Within HSE06+D3(BJ), ScHSSe in Cmc21 is found to have a theoretical minimum direct band gap of 2.485 eV and a hole effective mass (harmonic mean over directions) of 0.501 m0.
WMnAg2O6 in R3, rhombohedral was studied in GGA-PBEsol, where its largest local magnetic moment (spin contribution) equals 2.669 μB and its median optical transition energy equals 3.582 eV.
Sn3AlNb2 in Fdd2, orthorhombic was studied in r²SCAN, where its volume equals 22 Å³/atom.
Within HSE, TiNiGe in P-6m2 (on the lattice of TiIrGe) is found to have a theoretical bandgap energy of 0.0 eV.
C4H10F4GeS2 in P21/c (at 4.5 GPa) was studied in HSE06+D3(BJ), where its theoretical minimum direct band gap equals 6.076 eV.
Sc4As2SbSe in P2/m, monoclinic (+3.6% biaxial strain parallel to (001), zero out-of-plane strain) was studied in mBEEF, where its DOS within ~0.2 eV of E_F equals 0.324 states/eV per atom.
Within mBEEF, AgNiLa2Ge4 in Amm2, orthorhombic is found to have a DOS within ~0.2 eV of E_F of 0.334 states/eV per atom.
Al5Co4Mn in P4/mmm, tetragonal was studied in SevenNet-0 (machine-learned potential), where its isotropic shear modulus μ (Hill approximation) equals 75.73 GPa, its aggregate Young's modulus Y (VRH) equals 199.4 GPa, its elastic constant C11 equals 242.5 GPa, its elastic constant C12 equals 154.4 GPa, its elastic constant C13 equals 151.9 GPa and its elastic constant C33 equals 232.9 GPa.
MgCu2SiSe4 in Pmn21 (-1% uniaxial strain along [010]) was studied in CHGNet 0.3.0 (machine-learned potential), where its E(ε) − E(0) equals 0.187 meV per atom and its stress along the uniaxial loading direction (positive for tension) equals -0.271 GPa.
Within AM05, PtFe4 in I4/m, tetragonal (spin-parallel state) is found to have a volume of 12 Å³/atom.
Within PET-OMAD-S (machine-learned potential), BiGaPt2Zr2 in I-42d, tetragonal is found to have a softest optical mode frequency at q = 0 (negative if unstable) of 82.65 1/cm.
WMo2Ru3 in P-6m2 was studied in SevenNet-0 (machine-learned potential), where its volume equals 15 Å³/atom.
Within LDA+SOC, IrSr6O in P-31m, trigonal (ε_[0001] = -0.8%, uniaxial) is found to have a volume of 36 Å³/atom.
Within rev-vdW-DF2, Sn2Ge2SeTe3 in Pm, monoclinic is found to have a formation enthalpy of -0.2 eV atom⁻¹.
Within HSE, MnTe in P6_3/mmc, hexagonal (+2% biaxial strain parallel to (0001), zero out-of-plane strain) is found to have a largest local magnetic moment (spin contribution) of 4.352 μB. In experiments on unstrained MnTe (NiAs type, P63/mmc), the ordered moment is 5 μB (for Mn).
MgCu2GeTe4 in Pmm2 was studied in PBEsol+D3(BJ) (remark: doubtful: it includes the strain energy of another functional's geometry), where its total-energy difference E − E(ordered I-42m) equals 21.06 meV per atom.
Within HSE, ScLu3Ca2O8 in Cm, monoclinic is found to have a formation enthalpy of -3.5 eV atom⁻¹.
Co2Ag2Cu in R3m was studied in MACE-MPA-0 (machine-learned potential), where its elastic constant C44 equals 37.66 GPa, its Poisson's ratio ν_H in the Hill approximation equals 0.337, its polycrystalline longitudinal sound velocity equals 4.502 km/s, its polycrystalline transverse sound velocity equals 2.232 km/s and its Debye temperature (elastic) equals 308.4 K.
Sc6WO12 in R-3 (+2.4% biaxial strain in the (0001) plane, other dimensions held) was studied in HSE (remark: doubtful: two programs disagree under PBEsol), where its E(ε) − E(0) equals 15.38 meV per atom.
Within HSE, Mg3LaHf2 in P4/mmm (remark: doubtful: it relaxed to a cell whose proportions differ from the given one's by over 8%; without LO-TO splitting) is found to have a highest Γ-point phonon frequency of 258 1/cm.
Within r²SCAN, Rh7Ge in Pmm2 is found to have a theoretical bandgap energy of 0.0 eV.
Ga7P2N4Sb in R3m, rhombohedral was studied in MS0, where its theoretical bandgap energy equals 0.0 eV.
Yb4SiSe3 in P2/c, monoclinic was studied in GGA-PBEsol, where its total-energy difference E − E(ordered I4/mmm) equals 2.016 meV per atom.
Within GGA-PBEsol, NbScP2 in P4/mmm, tetragonal is found to have a softest optical mode frequency at q = 0 (negative if unstable) of 126.5 1/cm.